First-principles data

Within PBEsol, GeSnZr (space group C2/m, No. 12) is found to have a formation enthalpy of -0.58 eV per atom.
Within r2SCAN+U, NiO6SiY2 (space group P2_1, No. 4) is found to have a formation enthalpy of -3.17 eV per atom.
Within r2SCAN+rVV10, YCr2As3 (space group Cmcm) is found to have a formation enthalpy of -0.69 eV per atom.
BeCu3O4 (space group P4_2/mmc, No. 131) was studied in PBE0, where its formation enthalpy equals -1.23 eV per atom.
NZn2 (space group R-3m, No. 166) was studied in r2SCAN, where its formation enthalpy equals 0.01 eV per atom.
Within r2SCAN+rVV10, AsSbSn3 (space group R-3m, No. 166) is found to have a formation enthalpy of -0.03 eV per atom.
Within r2SCAN+rVV10, SeSiTe (space group I4_1/acd, No. 142) is found to have a formation enthalpy of -0.28 eV per atom.
Within r2SCAN+rVV10, AgInSe4Zn2 (space group I-4, No. 82) is found to have a formation enthalpy of -0.65 eV per atom.
As4Ba3Mo2 (space group C2/m, No. 12) was studied in r2SCAN, where its formation enthalpy equals -0.91 eV per atom.
Within r2SCAN+U, GeLi8Mn3O9 (space group Cm, No. 8) is found to have a formation enthalpy of -2.03 eV per atom.
Within r2SCAN, LaCuZrN2 (space group P21/m) is found to have a formation enthalpy of -1.35 eV per atom.
LaO2Zn (space group C2/m, No. 12) was studied in r2SCAN, where its formation enthalpy equals -2.65 eV per atom.
Within r2SCANh, N5Nb2Ta (space group C2/m, No. 12) is found to have a formation enthalpy of -1.07 eV per atom.
Within r2SCAN+rVV10, MoO7Y2 (space group P2/c, No. 13) is found to have a formation enthalpy of -2.84 eV per atom.
Within r2SCAN+rVV10, BiGa3O6 (space group P21/c) (no spin) is found to have a formation enthalpy of -1.90 eV per atom.
Within r2SCAN, Al3C2 (space group P-1, No. 2) (treated as non-magnetic) is found to have a formation enthalpy of -0.18 eV per atom.
Within r2SCAN, In7Si (space group Im-3m) is found to have a formation enthalpy of 0.20 eV per atom.
Within r2SCAN+U, FeO6Sc2Y (space group Pnma, No. 62) is found to have a formation enthalpy of -3.34 eV per atom.
Within r2SCAN, C2MnMo3 (space group Pc, No. 7) is found to have a formation enthalpy of -0.10 eV per atom.
N5NbTi2VZr (space group R3m, No. 160) (treated as non-magnetic) was studied in r2SCAN, where its formation enthalpy equals -1.58 eV per atom.
Within r2SCAN, WMo2N6 (space group Pm) is found to have a formation enthalpy of -0.38 eV per atom.
CoFe3O10V2 (space group P1, No. 1) was studied in r2SCAN+U, where its formation enthalpy equals -1.91 eV per atom.
Bi2Mg8Te5 (space group C2) was studied in r2SCAN+rVV10, where its formation enthalpy equals -0.75 eV per atom.
m-Nb12O29 was studied in r2SCAN, where its formation enthalpy equals -2.88 eV per atom.
AlCo2Zr (space group Fm-3m, No. 225) was studied in r2SCAN, where its formation enthalpy equals -0.51 eV per atom.
BiRuO4 (space group P-1) was studied in HSE06, where its formation enthalpy equals -0.94 eV per atom.
GaO2Sn (space group P2_1/c, No. 14) was studied in r2SCAN+rVV10, where its formation enthalpy equals -1.65 eV per atom.
HfPS6Sb (space group P-1, No. 2) was studied in r2SCAN+rVV10, where its formation enthalpy equals -0.75 eV per atom.
Within r2SCAN, Cd4Nb2O9 (space group P-3c1, No. 165) is found to have a formation enthalpy of -2.07 eV per atom.
Within r2SCAN+rVV10, NbVS3 (space group P21/m) is found to have a formation enthalpy of -1.26 eV per atom.
Within r2SCAN+rVV10, BaPb2 (space group P-3m1, No. 164) is found to have a formation enthalpy of -0.64 eV per atom.
Ti5Si2O (space group Pbam) was studied in r2SCAN, where its formation enthalpy equals -1.16 eV per atom.